| compound | case | method | remark | log10 of the reactive sticking coefficient at 300 °C, neglecting site blocking by the layer |
|---|---|---|---|---|
| reaction Ru(PhEt)(chd)* → Ru(cyclo[CH2CHCHCHCHCH])(PhEt)* + H* on Ru(0001) precovered with 7.5 CO per nm² | 1.59 nm² cell, PhEt: ethylbenzene, chd: 1,3-cyclohexadiene | harmonic transition-state theory on RPBE//rev-vdW-DF2 | any barrier to entering the layer is left out; may be too fast, as any rise to the separated fragments isn't counted | -22.5 |